Computed values

formula & space group & method & calculated energy by which the lowest direct gap exceeds the band gap with the DD-RSH-CAM functional [eV] \\
\hline
ZnBe2Si3N6 & #8 & DD-RSH-CAM with spin-orbit coupling & 0.50 \\
magnesium sulphide & #136 & DD-RSH-CAM & 0.00 \\
LiAg2AsO4 & #112 & DD-RSH-CAM with spin-orbit coupling & 0.00 \\
Ac2NI3 & Pbcn & DD-RSH-CAM with spin-orbit coupling & 0.00 \\
LaMoN3 & Ama2 & DD-RSH-CAM with spin-orbit coupling & 0.38 \\
chlorate of potash & #217 & DD-RSH-CAM & 0.00 \\
niobium oxide phosphate & #15 & DD-RSH-CAM with spin-orbit coupling & 0.09 \\
ZnBeAlSi2BN6 & #1 & DD-RSH-CAM with spin-orbit coupling & 0.39 \\
indium vanadate & #4 & DD-RSH-CAM with spin-orbit coupling & 0.07 \\
Y3O3TeCl & R3m & DD-RSH-CAM with spin-orbit coupling & 0.00 \\
magnesium metagermanate & #12 & DD-RSH-CAM with spin-orbit coupling & 0.04 \\
KSbS2 & #15 & DD-RSH-CAM with spin-orbit coupling & 0.00 \\